First-principles data

## Rb<sub>2</sub>Cu<sub>2</sub>HfTe<sub>4</sub> in C2/m
r²SCAN results
smallest interatomic separation: 2.638 Å

## AgZnGaS3 in Cm
HSE06 results
smallest interatomic separation: 2.229 Å

## wolframite-type FeWO<sub>4</sub>
r²SCAN results
smallest interatomic separation: 1.798 Å

## La<sub>2</sub>CoPtO<sub>6</sub> in P2<sub>1</sub>/c
PBEsol results
smallest interatomic separation: 1.975 Å

## Y5HfP6 in C2/m
r²SCAN results
smallest interatomic separation: 2.699 Å

## LiFeSi2O6 in C2/c
HSE06 results
remark: not the ground state
smallest interatomic separation: 1.604 Å

## BeZnS<sub>2</sub> in Cm
HSE06 results
smallest interatomic separation: 2.092 Å

## YIrO<sub>4</sub> in P2<sub>1</sub>/c
r²SCAN results
smallest interatomic separation: 1.923 Å

## SrCF in C2/m
HSE06 results
smallest interatomic separation: 1.246 Å

## W5Mo4 in C2/m
r²SCAN results
smallest interatomic separation: 2.734 Å

## α-TeVO<sub>4</sub>
r²SCAN results
smallest interatomic separation: 1.693 Å

## Sc<sub>3</sub>NO<sub>3</sub> in P2<sub>1</sub>/m
HSE06 results
smallest interatomic separation: 1.993 Å

## Ta2V2C3 in C2/m
r²SCAN results
smallest interatomic separation: 2.026 Å

## Ge<sub>5</sub>S<sub>2</sub>SeTe<sub>2</sub> in Cm
PBEsol results
smallest interatomic separation: 2.462 Å

## Pb<sub>3</sub>Sn<sub>3</sub>SeTe<sub>5</sub> in P2/m
r²SCAN results
smallest interatomic separation: 3.095 Å

## Y3Au2Ge4 in C2/m
r²SCAN results
smallest interatomic separation: 2.451 Å

## RbNa<sub>4</sub>I<sub>5</sub> in C2/m
HSE06 results
smallest interatomic separation: 3.192 Å

## TaFeB (10-10) in P-62m, slab thickness = 20.5 Å
PBEsol results
remark: doubtful: the cells may be in different spin or electronic states, so their differences needn't come from the stated change
smallest interatomic separation: 2.092 Å

## TaNb<sub>3</sub>As<sub>2</sub>P<sub>2</sub> in Cm
r²SCAN results
smallest interatomic separation: 2.526 Å

## Sc<sub>6</sub>S<sub>5</sub> in C2/m
r²SCAN results
smallest interatomic separation: 2.522 Å

## YSeO<sub>3</sub>F in P2<sub>1</sub>/m
HSE06 results
smallest interatomic separation: 1.660 Å

## NaBi<sub>2</sub>NbO<sub>6</sub> in P2<sub>1</sub>/c
HSE06 results
smallest interatomic separation: 1.982 Å

## BaSI in C2/m
HSE06 results
smallest interatomic separation: 2.097 Å

## InAl<sub>2</sub>N<sub>3</sub> in Cc
HSE06 results
smallest interatomic separation: 1.872 Å

## Ni<sub>2</sub>AuAgSn<sub>4</sub> in C2/m
r²SCAN results
smallest interatomic separation: 2.610 Å

## K2Li3Br5 in C2/m
HSE06 results
smallest interatomic separation: 2.499 Å

## Ni<sub>7</sub>Al<sub>3</sub> in C2/m
r²SCAN results
smallest interatomic separation: 2.394 Å

## Au<sub>4</sub>Cu<sub>5</sub>Zn in C2/m
r²SCAN results
smallest interatomic separation: 2.609 Å

## HfVO<sub>4</sub> in P2<sub>1</sub>/c
r²SCAN results
smallest interatomic separation: 1.792 Å

## HgZnS<sub>2</sub> in Cm
HSE06 results
smallest interatomic separation: 2.342 Å

## Pd<sub>3</sub>Au<sub>8</sub> in C2/m
r²SCAN results
smallest interatomic separation: 2.821 Å

## BaTiO3 in C2/m
HSE06 results
smallest interatomic separation: 1.771 Å